Computed values

formula & space group & case & theory & remark & result & experiment \\
\hline
LiNiBi & P6$_{3}$/mmc, no. 194 & - & r2SCAN+rVV10 & - & net magnetization 0.00 Bohr magnetons per atom & - \\
HfAuIn (3 3 1) surface & F$\bar{4}$3m, no. 216 & - & DFT (PBEsol) & may be polar & E$_{surf}$ 1.68 J/m2 & - \\
ZnGa$_{2}$SiAs$_{4}$ & I$\bar{4}$2m, no. 121 & - & a learned potential, on slabs that it relaxed and DFT didn't & - & area-weighted surface energy of the Wulff shape (MLIP-relaxed slabs, no DFT relaxation) 0.94 J/m2; area fraction of the dominant facet family in the Wulff shape (MLIP-relaxed slabs, no DFT relaxation) 53 %; flatness of the equilibrium crystal shape from slabs relaxed with a machine-learning potential rather than DFT 1; Wulff shape elongation (MLIP-relaxed slabs, no DFT relaxation) 1.05; sphericity of the equilibrium crystal shape from slabs relaxed with a machine-learning potential rather than DFT 0.94 & - \\
BaW4B4 & C2/m & (001) surface & r2SCAN meta-GGA & - & electron work function 2.65 eV & - \\
Rb$_{2}$CaHgF$_{6}$ & P2$_{1}$/m, no. 11 & - & r2SCAN meta-GGA & - & crystallographic density D$_{x}$ 4.87 g/cm³; E$_{compound}$ − E$_{competing}$ phases 2 meV/atom; E$_{coh}$ per atom 3.88 eV/atom & - \\
Ti$_{2}$FeAl$_{3}$ (11$\bar{2}$0) surface & R$\bar{3}$m, no. 166 & - & r2SCAN meta-GGA & - & electron work function 4.31 eV & - \\
Hg$_{2}$GeSe$_{4}$ & I$\bar{4}$, no. 82 & - & r2SCAN meta-GGA & - & computed electronic band gap 0.79 eV & band gap 1.17 eV (low-temperature tetragonal) \\
MnCoRhSb & F$\bar{4}$3m, no. 216 & - & r2SCAN meta-GGA & - & enthalpy of formation -0.33 eV/atom & - \\
BeAl$_{2}$C$_{2}$ & P$\bar{3}$m1, no. 164 & - & r2SCAN meta-GGA & - & computed electronic band gap 1.51 eV & - \\
Ca$_{7}$Mn$_{16}$BeAs$_{16}$ & Cm, no. 8 & - & r2SCAN meta-GGA & - & shear elastic modulus 37 GPa; Young's modulus 91 GPa & - \\
RePt$_{2}$ (0 1 5) surface & Immm, no. 71 & - & r2SCAN meta-GGA & - & E$_{surf}$ 2.40 J/m2 & - \\
Ni$_{7}$PtGa$_{16}$S$_{32}$ & C2/m, no. 12 & - & r2SCAN+rVV10 & - & enthalpy of formation -0.72 eV/atom & - \\
Al$_{3}$SbTe$_{3}$ & Pc, no. 7 & - & derived from HSE06, and from the study of doping limits (r2SCAN+rVV10, against HSE06's band edges) & - & energy span from the hole-doping limit to the electron-doping limit 1.35 eV & - \\
Ru$_{7}$IrO$_{16}$ & Immm, no. 71 & - & r2SCAN meta-GGA & - & crystallographic density D$_{x}$ 7.62 g/cm³; E$_{compound}$ − E$_{competing}$ phases 0 meV/atom; E$_{coh}$ per atom 5.19 eV/atom; total density of states (TDOS) at E$_{F}$ 0.35 per eV per atom & - \\
Ca$_{4}$AlSi$_{3}$ & Imm2, no. 44 & - & r2SCAN meta-GGA & - & computed electronic band gap 0.00 eV & - \\
RaLa$_{2}$SnOS & P4/nmm, no. 129 & - & r2SCAN+rVV10 & - & atomic volume 29.5 Å3/atom & - \\
GdBe$_{2}$Ge$_{2}$ (1 0 3) surface & I4/mmm, no. 139 & - & r2SCAN meta-GGA & - & E$_{surf}$ 0.65 J/m2 & - \\
AuRh$_{2}$S$_{4}$ & P2/m, no. 10 & - & r2SCAN+rVV10 & - & atomic volume 20.8 Å3/atom & - \\
Sn & Cmcm, no. 63 & - & r2SCAN+rVV10 & - & net magnetization 0.00 Bohr magnetons per atom & - \\
CdIn4P4S & R3m & - & HSE06+D3 & - & enthalpy of formation -0.37 eV/atom & - \\
LaCoN$_{2}$ & P4/nmm, no. 129 & - & r2SCAN meta-GGA & - & crystallographic density D$_{x}$ 7.22 g/cm³; E$_{compound}$ − E$_{competing}$ phases 81 meV/atom; E$_{coh}$ per atom 5.28 eV/atom; total density of states (TDOS) at E$_{F}$ 0.19 per eV per atom & - \\
Zn2Be3O5 & Cmc21 & - & r2SCAN+rVV10 & - & net magnetization 0.00 Bohr magnetons per atom & - \\
WNiB & C2/m & (31-1) surface, no spin & r2SCAN meta-GGA & - & E$_{surf}$ 3.28 J/m2 & - \\
HfGe & Fm$\bar{3}$m, no. 225 & - & r2SCAN meta-GGA & - & shear elastic modulus 59 GPa; Young's modulus 152 GPa & - \\